Q: What does RPBE give for a 5-atom Mo cluster on Pt(111) (unreacted with the surface) (remark: the same calculation in r2SCAN+rVV10 missed its lab check; rests on an intact structure that is metastable against reacting with the surface)?
A: The energy of the heaped or upright form less the flat-lying form is 0.32 eV.